Simulation summary

NaTmGeO4 [Pnma], temperature: 300, mass of: Na, mass: 132.9
functional: Boltzmann equation in r²SCAN, with Na's mass set to 132.9
r2SCAN Boltzmann-transport lattice thermal conductivity κ_lat at 300 K, averaged over x, y and z, with the mass of one element artificially changed: 3.39 W m⁻¹ K⁻¹
largest principal value of the r2SCAN BTE lattice thermal conductivity tensor at 300 K with the mass of one element artificially altered: 3.90 W m⁻¹ K⁻¹
r2SCAN BTE phonon thermal conductivity κ_ph in the direction of poorest heat conduction at 300 K, with one element assigned a different mass: 2.87 W m⁻¹ K⁻¹
r2SCAN-BTE phonon thermal conductivity anisotropy factor (highest/lowest direction) at 300 K after changing the atomic mass of one element: 1.36
r2SCAN BTE isotope-pure κ_ph at T = 300 K, averaged over directions, with one element assigned a different mass: 3.41 W m⁻¹ K⁻¹
mean phonon Γ/ω at 300 K (r2SCAN BTE, atomic mass of one species altered): 2.16 %

trigonal CrAg2O2 [P-3m1], temperature: 300, mass of: Ag, mass: 300.0
functional: Boltzmann equation in r²SCAN, with Ag's mass set to 300
remark: without scattering by electrons or spins; metallic, and in good metals electrons carry most of the heat; the lattice part leaves out scattering by electrons, so may be too high
r2SCAN Boltzmann-transport lattice thermal conductivity κ_lat at 300 K, averaged over x, y and z, with the mass of one element artificially changed: 15.05 W m⁻¹ K⁻¹
largest principal value of the r2SCAN BTE lattice thermal conductivity tensor at 300 K with the mass of one element artificially altered: 21.54 W m⁻¹ K⁻¹
r2SCAN BTE phonon thermal conductivity κ_ph in the direction of poorest heat conduction at 300 K, with one element assigned a different mass: 2.06 W m⁻¹ K⁻¹
r2SCAN-BTE phonon thermal conductivity anisotropy factor (highest/lowest direction) at 300 K after changing the atomic mass of one element: 10.44
r2SCAN BTE isotope-pure κ_ph at T = 300 K, averaged over directions, with one element assigned a different mass: 15.29 W m⁻¹ K⁻¹
r2SCAN phonon thermal conductivity in the a direction at 300 K from Boltzmann transport theory with one element's mass artificially altered: 21.54 W m⁻¹ K⁻¹

ZnAlAsS [R3m], temperature: 300, mass of: S, mass: 79.0
functional: Boltzmann equation in r²SCAN+rVV10, with S's mass set to 79
r2SCAN Boltzmann-transport lattice thermal conductivity κ_lat at 300 K, averaged over x, y and z, with the mass of one element artificially changed: 15.81 W m⁻¹ K⁻¹
largest principal value of the r2SCAN BTE lattice thermal conductivity tensor at 300 K with the mass of one element artificially altered: 16.12 W m⁻¹ K⁻¹
r2SCAN BTE phonon thermal conductivity κ_ph in the direction of poorest heat conduction at 300 K, with one element assigned a different mass: 15.19 W m⁻¹ K⁻¹
r2SCAN-BTE phonon thermal conductivity anisotropy factor (highest/lowest direction) at 300 K after changing the atomic mass of one element: 1.06
r2SCAN BTE isotope-pure κ_ph at T = 300 K, averaged over directions, with one element assigned a different mass: 16.08 W m⁻¹ K⁻¹
mean phonon Γ/ω at 300 K (r2SCAN BTE, atomic mass of one species altered): 0.97 %

SiSe2 [P-3m1], temperature: 300, mass of: Se, mass: 32.1
functional: Boltzmann equation in r²SCAN+rVV10, with Se's mass set to 32.1
r2SCAN Boltzmann-transport lattice thermal conductivity κ_lat at 300 K, averaged over x, y and z, with the mass of one element artificially changed: 17.33 W m⁻¹ K⁻¹
largest principal value of the r2SCAN BTE lattice thermal conductivity tensor at 300 K with the mass of one element artificially altered: 24.45 W m⁻¹ K⁻¹
r2SCAN BTE phonon thermal conductivity κ_ph in the direction of poorest heat conduction at 300 K, with one element assigned a different mass: 3.09 W m⁻¹ K⁻¹
r2SCAN-BTE phonon thermal conductivity anisotropy factor (highest/lowest direction) at 300 K after changing the atomic mass of one element: 7.91
r2SCAN BTE isotope-pure κ_ph at T = 300 K, averaged over directions, with one element assigned a different mass: 17.81 W m⁻¹ K⁻¹
mean phonon Γ/ω at 300 K (r2SCAN BTE, atomic mass of one species altered): 1.29 %